DFT results

the reaction NiCp(NO)* + H* → Ni(NO)* + CpH* on Al/Ni-terminated NiAl(110) / optB88-vdW//rev-vdW-DF2 (remark: this method puts whole depositions too far uphill) / reaction energy (each species adsorbed separately) 1.58 eV
H/Si₀.₅Ge₀.₅(100)-(2×1) (two H per dimer, one on each atom), reaction Si-H* + SiHCl3 → Si-Cl* + SiH2Cl2, 1.22 nm² surface unit cell / ωB97M-V//r2SCAN+rVV10 with a CCSD(T) cluster correction (remark: not checked against measurements; one random arrangement of the alloy) / reaction energy (from the separated reactants to the adsorbed products) -0.30 eV / reaction energy (from the separated reactants to the separated products) 0.00 eV / desorption energy of the gaseous product 0.29 eV
Si(100)-(2×1), with one H on each dimer atom, etch step (*Si)2(*SiH)SiF + F2(g) → (*Si)(*SiH)SiF2 + *SiF (F2 breaking the Si-Si back bond), 1.18 nm² cell / ωB97M-V//r2SCAN+rVV10 (remark: not checked against measurements) / reaction energy (from the separated reactants to the product) -7.40 eV
diamond(111), with one H on each top C atom, reaction C-H* + Hf(NMe2)4 → C-Hf(NMe2)3* + HNMe2 (ligand exchange on a hydrogen-ended surface), surface cell area 0.88 nm² / RPBE//r2SCAN+rVV10 (remark: not checked against measurements) / reaction energy (from the separated reactants to the separated products) 2.78 eV / reaction energy (from the separated reactants to the separated products, at the best site found) 2.70 eV
CH₄(ads) → CH₃(ads) + H(ads) on Si-terminated PtSi(011) (axes b < a < c) / rev-vdW-DF2 (remark: not checked against measurements) / reaction energy (each species adsorbed separately) -1.07 eV
otherwise hydrogen-covered (0001̄) face of 4H-SiC with bilayer steps, reaction SiH3* + H* → SiH2* + H2(g) (elimination from an adsorbed fragment; the group's H leaves with the other site's H) at two neighbouring atoms of a step's edge (Si-SiH3 and Si-H), surface cell area 2.62 nm² / r2SCAN+rVV10 (remark: not checked against measurements) / reaction energy (to the separated products) 1.49 eV / reaction energy (to the adsorbed products, before desorption) 1.44 eV / desorption energy of the gaseous product 0.05 eV
CH₃N* → CH₂N* + H* on the Al-terminated RuAl(100) surface / rev-vdW-DF2 (remark: not checked against measurements) / reaction energy (each species adsorbed separately) 0.30 eV
bare Mo(110) surface, reaction MoO2(acac)2 → C10H13MoO6* + H* (by C-H scission; MoO2(acac)2 = bis(acetylacetonato)dioxomolybdenum) at a full inhibitor layer of acetic acid (bound by AcOH → C2H3O* + O* + ½ H2; 3.9 per nm²), less one molecule per cell,, 1.54 nm² surface unit cell / rev-vdW-DF2//r2SCAN+rVV10 (remark: not checked against measurements; no path to this product was searched) / reaction energy (from the separated reactants to the adsorbed products) -2.64 eV
the reaction CCCHCC* → CHCC* + C2* on Al/Rh-terminated RhAl(110) / r2SCAN+rVV10//rev-vdW-DF2 (remark: not checked against measurements) / reaction energy (each species adsorbed separately) 0.61 eV
clean (001) surface of C54-TiSi₂, reaction Ru(tmm)(CO)3 → Ru(tmm)(CO)2* + CO* (Ru(tmm)(CO)3 = tricarbonyl(trimethylenemethane)ruthenium) at a full inhibitor layer of pyridine (bound by pyridine → C5H4N* + H*; 3.8 per nm²), less one molecule per cell,, 1.57 nm² surface unit cell / r2SCAN+rVV10 (remark: not checked against measurements; the slab has a lower form) / reaction energy (from the separated reactants to the adsorbed products) -0.02 eV
AlH₃Cl* → AlH₃* + Cl* on Al/Co-terminated CoAl(110) / optB88-vdW//rev-vdW-DF2 (remark: this method puts whole depositions too far uphill) / reaction energy (each species adsorbed separately) -0.09 eV
the reaction Si2H6* + Cl* → SiH3SiH2* + HCl* on Ni/Si-terminated NiSi(111) / rev-vdW-DF2 (remark: not checked against measurements) / reaction energy (each species adsorbed separately) 0.63 eV
bare Pt(111), reaction Hf(NMe2)4 → C8H23HfN4* + H* (by C-H scission; Hf(NMe2)4 = tetrakis(dimethylamido)hafnium) at a full inhibitor layer of (dimethylamino)trimethylsilane (bound by SiMe3(NMe2) → SiC5H14N* + ½ H2; 1.8 per nm²), 1.67 nm² cell / r2SCAN+rVV10 (remark: not checked against measurements) / reaction energy (from the separated reactants to the adsorbed products) -0.28 eV
(CH₃)₃CNH₂(ad) → (CH₃)₃CNH(ad) + H(ad) on β-Mo₂N(001) (Mo/N-terminated) / r2SCAN+rVV10//rev-vdW-DF2 (remark: not checked against measurements) / reaction energy (each species adsorbed separately) -0.28 eV
CH₂NH(ads) → CHNH(ads) + H(ads) on Si-terminated IrSi(011) (axes b < a < c) / r2SCAN+rVV10//rev-vdW-DF2 (remark: not checked against measurements) / reaction energy (each species adsorbed separately) -0.35 eV
bare W(110), reaction HfCp(NMe2)3 → C11H22HfN3* + H* (by C-H scission; HfCp(NMe2)3 = (cyclopentadienyl)tris(dimethylamido)hafnium) at a full inhibitor layer of trimethoxy(propyl)silane (bound by Si(nPr)(OMe)3 → SiC5H13O2* + CH2O* + ½ H2; 2.0 per nm²), 1.48 nm² cell / rev-vdW-DF2//r2SCAN+rVV10 (remark: not checked against measurements; a product has no bond to the surface, and might desorb; the inhibitors move aside, over an unknown barrier) / reaction energy (from the separated reactants to the adsorbed products) 0.16 eV
bare Ru(0001) surface, reaction AlMe3 → C3H8Al* + H* (by C-H scission; AlMe3 = trimethylaluminium) at a full inhibitor layer of butanethiol (bound by BuSH → C4H9S* + ½ H2; 5.7 per nm²), less one molecule per cell,, 1.57 nm² surface unit cell / optB88-vdW//r2SCAN+rVV10 (remark: not checked against measurements; other bonds change too) / reaction energy (from the separated reactants to the adsorbed products) -1.27 eV
reaction TiCp(NH)Cl3* → TiCpCl3* + NH* on N/Ti-terminated TiN(100) / r2SCAN+rVV10//rev-vdW-DF2 (remark: this method puts whole depositions too far uphill) / reaction energy (each species adsorbed separately) 1.55 eV
bare Co(0001) surface, reaction MoOF4 → MoOF3* + F*, 0.84 nm² surface unit cell / r2SCAN+rVV10 (remark: not checked against measurements) / reaction energy (from the separated reactants to the adsorbed products, with the surface annealed) -2.24 eV
non-crystalline Si₃N₄ with 4.3 surface NH₂ and 4.3 surface NH per square nanometer, reaction [C11H19O2]* + Ru(tmm)(CO)3 → [C11H19O2]Ru(tmm)(CO)2* + CO (Ru(tmm)(CO)3 = tricarbonyl(trimethylenemethane)ruthenium) at a full inhibitor layer of 2,2,6,6-tetramethyl-3,5-heptanedione (enol) (bound by Hthd + NH2* → C11H19O2* + NH3; 1.7 per nm²), less one molecule per cell,, 1.16 nm² surface unit cell / r2SCAN+rVV10 (remark: not checked against measurements; its edge-sharing tetrahedra may be unusually reactive; one patch of a glass that a learned potential made; the reference layer relaxed to a lower form; the slab has a lower form) / reaction energy (from the separated reactants to the adsorbed products) 1.22 eV / reaction energy (from the separated reactants to the separated products) 1.24 eV
the reaction CHCHC* → CCHC* + H* on Ni(111) / optB88-vdW//rev-vdW-DF2 (remark: not checked against measurements) / reaction energy (each species adsorbed separately) 0.19 eV
the reaction SiH3Cl* → SiH3* + Cl* on Co/Si-terminated CoSi(100) / r2SCAN+rVV10//rev-vdW-DF2 (remark: not checked against measurements; the slab's lower magnetic state isn't used) / reaction energy (each species adsorbed separately) -0.15 eV
TaI₂* → TaI* + I* on the Al-terminated Al₃Ta(110) surface / r2SCAN+rVV10//rev-vdW-DF2 (remark: this method puts whole depositions too far uphill) / reaction energy (each species adsorbed separately) 0.57 eV
amorphous HfO2 with 6.7 OH per nm², reaction Hf(NMe2)4 → HfC8H24N4(H)* (in which the surface's O-H bond parts, with what it took from the surface in brackets; Hf(NMe2)4 = tetrakis(dimethylamido)hafnium) at a full inhibitor layer of butylphosphonic acid (bound by BuPO3H2 + OH* → PC4H10O3* + H2O; 3.3 per nm²), less one molecule per cell,, 1.19 nm² cell / r2SCAN+rVV10 (remark: not checked against measurements; one patch of a glass that a learned potential made) / reaction energy (from the separated reactants to the adsorbed products) -1.78 eV